Computed values

formula	space group	system	functional	result
Na2ZnSn	Cmcm	start: HSE06	G0W0 from HSE06 with spin-orbit coupling	G0W0 class margin 0.33 eV; E_inv (G0W0, negative for inverted bands) 0.33 eV; persistent inversion energy in the single-shot GW approximation 0.33 eV
ZnHf2O5	Pca2_1	-	DFT-r2SCAN	computed smallest direct band-gap energy Eg,dir 2.73 eV
ZrO(NO3)2	R-3	-	r2SCAN+rVV10	enthalpy of formation -1.28 eV atom⁻¹
MgZnS2	P4_12_12	-	r2SCANh	computed smallest direct band-gap energy Eg,dir 4.09 eV; density 2.90 g/cm³; formation energy ΔEcp relative to the most competing phases 58 meV atom⁻¹